When the reaction O-La(iPrCp)2* + O3 → O-La(iPrCp)(iPrCpO3)* (oxidant's insertion; following O-H* + La(iPrCp)3 → O-La(iPrCp)2* + iPrCpH; the grafted La is bonded to two O and two OH of the surface) on α-cristobalite SiO2(101) with 4.9 single silanols per nm² (1.63 nm² cell) is calculated with transition-state theory on r2SCAN+rVV10 (remark: not checked against measurements; a barrierless path may exist; a higher saddle may lie on the way; one determinant describes ozone poorly; the reference surface relaxed to a lower form), the log10(rate/s⁻¹) per free site from the gas at 1 Torr, 200 °C is 0.8, the log10(rate/s⁻¹) per free site from the gas at 1 Torr, 300 °C is 0.9 and the log10(rate/s⁻¹) per free site from the gas at 1 Torr, 400 °C is 1.0.

When SiH$_3$Cl adsorbed on Si-terminated MnP-structured RhSi(011) (b < a < c) precovered with 12.6 Si nm⁻² (slab area 1.58 × 10⁻¹⁴ cm² per cell) is calculated with rev-vdW-DF2 (remark: the search may have missed a lower arrangement of the layer), the Bader charge on the adsorbate (net) is -0.05 e, the work-function difference between the surface with and without the adsorbate is 0.01 eV and the largest harmonic frequency of the adsorbed species is 2187 cm⁻¹.

When an O atom (bonded to 3 In and 1 Zn; 3.36 Å from the defect) at an O vacancy (charge +2; the missing O was bonded to 3 In; nearest metals In at 1.9 Å, In at 2.0 Å, In at 2.2 Å, In at 3.7 Å and In at 3.9 Å) in amorphous In-Zn oxide (In:Zn = 5:1) is calculated with LAK on r2SCAN geometries (remark: such values missed their lab check; a learned potential made the glass), the oxygen-17 quadrupolar coupling C_Q is -2.36 MHz.

We ran harmonic transition-state theory on rev-vdW-DF2 on the reaction Ni(CO)4* → Ni(CO)3* + CO* on Ni-terminated δ-Ni2Si(100) (axes b < a < c) precovered with 3.8 CO per nm² (slab area 1.05 × 10⁻¹⁴ cm² per cell) (remark: this method missed its lab check on clean surfaces' barriers; the layer rearranges into a higher form than its reference, and a lower one may exist; only an estimate, as no saddle converged; may be too fast, as any rise to the separated fragments isn't counted) and found that its log10 of the reactive sticking coefficient at 300 °C, neglecting site blocking by the layer is 0.0.

We ran r2SCAN+rVV10 on the ligand transfer F* + Al(CH3)3 → CH3* + AlF(CH3)2, which hands CH3 to a top Al atom (originally bonded to 2 O and 2 F; already with 1 CH3 in place of as many F) on α-Al$_2$O$_3$(0001) slab with a fluorinated surface holding 10.2 F per nm² (periodic surface cell, 1.37 nm² in area) (remark: the saddle may be that of another motion; the starting surface has a lower form) and found that its interatomic C-Al distance in the activated complex (bond made by the reaction) is 2.60 Å, its interatomic Al-F distance in the activated complex (bond made by the reaction) is 1.89 Å, its interatomic Al-C distance in the activated complex (bond cleaved by the reaction) is 2.00 Å, its interatomic F-Al distance in the activated complex (bond cleaved by the reaction) is 1.73 Å and its lower limit of the imaginary vibrational frequency at the transition state is 128 cm⁻¹.

When layered hexagonal (held flat) Al0.67Sc0.33N with Mg on 2.08% of the cation sites and Si on 2.08% of the cation sites (stress-free, one quasi-random Al30Sc16SiMgN48 cell) is calculated with HSE06 on r2SCAN+rVV10 geometries (remark: not checked against measurements), the relative energy (wurtzite phase = 0) is 73.9 meV per formula unit.

We ran HSE06 ΔSCF on r2SCAN+rVV10 geometries on a C atom (bonded to 2 H, C and S) of intact adsorbed EtSH on fluorinated (001) surface of monoclinic HfO$_2$ with a bridging F coverage of 7.6 nm⁻² (adsorbate coverage of 0.95 per nm²) (remark: its lab check passed, but had no case like this; one of several forms of this termination; the surface is metastable, as it has a lower form) and found that its E$_B$(C 1s) (adsorbate-free surface E$_{vac}$ = 0, calibrated to one experimental line) is 291.27 eV.

We ran r²SCAN on an O atom (bonded to 1 In and 2 Ga; 3.14 Å from the defect) at an O vacancy (charge 0; the missing O was bonded to 1 In and 2 Ga; nearest metals Ga at 1.3 Å, Ga at 1.4 Å, In at 2.6 Å, Ga at 3.3 Å and In at 3.7 Å) in amorphous InGaO_x (In/Ga = 1/5) (remark: not checked against measurements; a learned potential made the glass; with the core hole its sign may differ) and found that its initial-state contribution to the O 1s binding energy shift from the average over O atoms in the defect-free film is -0.48 eV and its defect-induced initial-state shift in the O 1s binding energy of the same atom is -0.05 eV.

We ran rev-vdW-DF2 on SiCl$_4$* → SiCl$_3$* + Cl* on Si-terminated CoSi$_2$(111) with 16.1 Si/nm² preadsorbed (slab area 1.12 × 10⁻¹⁴ cm² per cell) and found that its transition-state Si–Cl bond length for the bond being broken is 2.23 Å, its magnitude of the TS imaginary frequency with the slab atoms held fixed is 48 cm⁻¹, its Q$_{ads}$^TS (Bader, net) is -0.48 e and its change in forward activation energy on including zero-point energy is -0.03 eV.

We ran RPBE//r2SCAN+rVV10 on the removal of one surface atom as SiI(g) on initially unpassivated, dimerized silicon (100) in the buckled p(2×2) structure, after adsorbing 3.4 iodine atoms per nm² (periodic surface cell, 1.18 nm² in area) (remark: not checked against measurements; an upper bound) and found that its ΔE$_{rem}$ (minimum over sites found, any ligands supplied by the surface) is 4.80 eV.

When a single molybdenum adatom supported on monolayer HfSe$_2$ in the 1T phase is calculated with transition-state theory on rev-vdW-DF2 with r2SCAN+rVV10's prefactor (remark: the same calculation in r2SCAN+rVV10 missed its lab check on barriers), the k$_{hop}$ per path along the easiest direction (T = 25 °C) is 0.00013 s⁻¹, the k$_{hop}$ per path along the easiest direction (T = 100 °C) is 0.29 s⁻¹, the k$_{hop}$ per path along the easiest direction (T = 250 °C) is 1900 s⁻¹ and the k$_{hop}$ per path along the easiest direction (T = 400 °C) is 250000 s⁻¹.

When SiH3(NMe2) adsorbed on β-Si3N4(0001) with 6.0 Cl and 6.0 NH per nm² (adsorbed as the whole molecule, 0.67 per square nanometre) is calculated with r2SCAN+rVV10, the shortest nonbonded distance from H of the adsorbed species to Cl of the substrate surface is 2.94 Å.

When an O atom (bonded to 3 In; 2.70 Å from the defect) (the higher in coupling of 2 such) at an O vacancy with one H 2.1 Å away (charge -1; as H on metal; the missing O was bonded to 3 In and 1 Zn; the metals nearest to the vacant site are In at 1.6 Å, In at 1.8 Å, Zn at 2.4 Å, In at 2.8 Å and In at 3.5 Å) in amorphous In-Ga-Zn oxide (In:Ga:Zn = 10:1:1) is calculated with r²SCAN (remark: such values missed their lab check; a learned potential made the glass; it may ionize in a larger cell; metals trap two of the electrons, and in HSE06 such forms are almost never as stable as charge +1), the oxygen-17 quadrupolar coupling C_Q is 5.83 MHz and the η$_Q$ is 0.36.

When Se on As's site next to interstitial H in zinc-blende GaAs (space group F-43m) (net spin 0 μB at charge +2 and 1 μB at charge +1, in a metastable form at charge +1) is calculated with HSE06 (remark: one charge is never the lowest (negative U); the pair isn't bound at some charges; such values missed their lab check), the E(q = +2, R$_{eq}$ of q = +1) − E(q = +2, R$_{eq}$ of q = +2) is 0.38 eV, the HR factor, q = +2, starting at the q = +1 geometry is 20, the effective vibrational quantum ħΩ at charge +2 along the generalized coordinate Q between charge states +2 and +1 is 19 meV, the E(q = +1, R$_{eq}$ of q = +2) − E(q = +1, R$_{eq}$ of q = +1) is 0.30 eV, the HR factor, q = +1, starting at the q = +2 geometry is 18 and the effective vibrational quantum ħΩ at charge +1 along the generalized coordinate Q between charge states +2 and +1 is 16 meV.

When carbon at an interstitial site in rock-salt MgO (charge +4, defect conc. 1E20 cm-3, w/o free-carrier scattering) is calculated with r2SCAN + T-matrix and Boltzmann transport (remark: this method missed its lab check on dopants that give free carriers; the defect's scattering is probably a little low), the relative reduction in κ$_{ph}$ (300 K) is 39 % and the increase in thermal resistivity at 300 K is 12 m K/kW.

We ran rev-vdW-DF2 on SiCl$_2$* → SiCl* + Cl* on O-precovered, Si-terminated Mo$_3$Si(110) (11.8 O/nm²) (slab area 1.35 × 10⁻¹⁴ cm² per cell) (remark: this method missed its lab check on clean surfaces' barriers; the surface itself rearranges; the layer rearranges into a higher form than its reference, and a lower one may exist; the layer has a lower arrangement that the search missed; the saddle has no imaginary mode on a rigid slab) and found that its energy barrier for the surface reaction from the adsorbed initial state is 0.46 eV.